{"formula": "tetragonal scheelite NaO4I", "xc": "MACE-MPA-0 (machine-learned potential)", "energy of formation [eV/atom]": -0.84, "experiment": "formation enthalpy = -429.3 kJ/mol (298.15 K)"}
{"formula": "rhombohedral ordered Hg0.5Zn0.5S0.5Te0.5", "sg": "R3m, rhombohedral", "xc": "PET-OMat-S (machine-learned potential)", "volume [Å³/atom]": 28.0}
{"formula": "monoclinic Mg3Zn2CdO6", "sg": "Pm, monoclinic", "case": "-2.4% uniaxial strain parallel to [010]", "xc": "r²SCAN", "lattice constant a [Å]": 5.746, "lattice constant b [Å]": 3.196, "lattice constant c [Å]": 8.119, "density [g/cm³]": 4.590, "mean distance to the nearest neighbour [Å]": 1.980, "shortest distance from Mg to its first shell of neighbours [Å]": 1.944}
{"formula": "tetragonal Hf2Rh3Pt3B2", "sg": "P4mm, tetragonal", "xc": "MACE-MPA-0 (machine-learned potential)", "remark": "without LO-TO splitting", "top optical phonon [cm-1]": 627}
{"formula": "trigonal TiVS4", "sg": "P-3m1, trigonal", "xc": "PBE+D3(BJ)", "density [g/cm³]": 3.709, "mean distance to the nearest neighbour [Å]": 2.373, "lattice constant a [Å]": 3.260, "lattice constant c [Å]": 22.09, "mean distance from the Ti site to its 6 nearest neighbours [Å]": 2.388}
{"formula": "monoclinic ordered In0.5Al0.5N", "sg": "Cm, monoclinic", "case": "(100) in-plane biaxial strain of +1.2%", "xc": "r²SCAN", "lattice constant a [Å]": 12.09, "lattice constant b [Å]": 3.346, "lattice constant c [Å]": 5.853, "density [g/cm³]": 5.410, "mean distance to the nearest neighbour [Å]": 1.967, "shortest distance from In to its first shell of neighbours [Å]": 2.112}
{"formula": "brookite (TiO2)", "case": "+3% (100) biaxial strain, out-of-plane dimension fixed", "xc": "SevenNet-0 (machine-learned potential)", "energy relative to the unstrained cell [meV/atom]": 22.04, "mean in-plane stress, positive in tension [GPa]": 9.632}
{"formula": "trigonal ScGe2SbTe5", "sg": "P3m1, trigonal", "case": "(0001) in-plane biaxial strain of -1.5%", "xc": "rev-vdW-DF2", "strain normal to the (0001) plane [%]": 1.208}
{"formula": "HfZr2TaN4", "sg": "P4mm", "xc": "PBE", "calculated band gap [eV]": 0.00}
{"formula": "tetragonal LaYPt4Ga4", "sg": "P4mm, tetragonal", "case": "(001) in-plane biaxial strain of +2%", "xc": "PBEsol", "mean in-plane stress, positive in tension [GPa]": 0.992}
{"formula": "monoclinic Co3Ni3Sn4S4", "sg": "Cm, monoclinic", "case": "(001) in-plane biaxial strain of -1.6%", "xc": "PBEsol", "longest distance from Ni to its first shell of neighbours [Å]": 2.166, "strain normal to the (001) plane [%]": 1.582}
{"formula": "monoclinic NbHf3O8", "sg": "P2/m, monoclinic", "xc": "PBE", "volume [Å³/atom]": 12.6}
{"formula": "trigonal TiOTe", "sg": "P3m1, trigonal", "xc": "PBE+rVV10L", "volume [Å³/atom]": 18.9}
{"formula": "YSc2N3", "sg": "C2/m", "case": "+3% biaxial strain in the (100) plane", "xc": "PET-OMat-S+D3(BJ) (machine-learned potential)", "volume [Å³/atom]": 12.8}
{"formula": "Al2Sc4InGaN8", "sg": "Cmmm", "xc": "HSE06", "calculated band gap [eV]": 2.01}
{"formula": "orthorhombic LaZrNO2", "sg": "Pmma, orthorhombic", "xc": "rSCAN", "remark": "doubtful", "hole mass (harmonic mean over directions) [m_e]": 0.663}